Simulation summary

With SCAN, we obtain for BaCaSi (space group Pnma, no. 62) a net magnetic moment μ of 0.00 Bohr magnetons per atom.
With r²SCAN+rVV10, we obtain for Pb2ZrO5 (space group P212121) a formation energy of -2.09 eV atom⁻¹.
With r²SCAN+U, we obtain for Sr$_{3}$NiO$_{3}$(O$_{2}$) (space group Pmm2, no. 25) a crystallographic density D$_{x}$ of 5.12 g/cm³ and an energy relative to competing phases of 116 meV atom⁻¹.
Calculations on Mg6Ti8N7 (space group P-3m1) (plane: (0 0 1), along: 1 0 0) with DFT-r2SCAN yield a (001)[100] ideal shear strength of 2.2 GPa and a shear strain corresponding to the ideal shear strength of 5 %.
With r²SCAN+U, we obtain for NiMn$_{4}$O$_{8}$ (space group C2/m, no. 12) (remark: not an altermagnet) a current spin polarization along the optimal direction of 0.00 %, a maximum altermagnetic splitting ΔE$_{max}$ of 0.00 eV and an avg. altermagnetic splitting ΔE$_{avg}$ of 0.000 eV.
Calculations on ScCr$_{2}$Co (space group F$\bar{4}$3m, no. 216) with DFT-r2SCAN yield a highest magnetic moment on any atom of 3.20 μB, a μ$_{0M}$ of 0.04 T and a modulus of the electron spin polarization P(E$_{F}$) of 74 %.
Calculations on NiTe$_{7}$O$_{15}$ (space group P1, no. 1) with HSE06+D3 yield a calculated energy band gap of 2.26 eV.
With DFT-r2SCAN, we obtain for the Ta$_{2}$Co$_{9}$Si (10$\bar{1}$1) surface (space group P$\bar{3}$m1, no. 164) an E$_{surf}$ of 2.50 J/m2.